Computed values

According to PBEsol, Zr₂AuAl₃ in R3̄m has a ΔE_f of -0.65 eV per atom.
At the HSE06 level, CaTiF₆ in R3̄m shows a ΔE_f of -3.70 eV per atom.
According to revTPSS, Zr₂SiC in P6₃/mmc has an electronic density of states near the Fermi level (within about 0.2 eV) of 0.357 states/eV per atom.
At the HSE06 level, MgYAu₂ in Amm2 shows an atomic volume of 22.0 A^3/atom.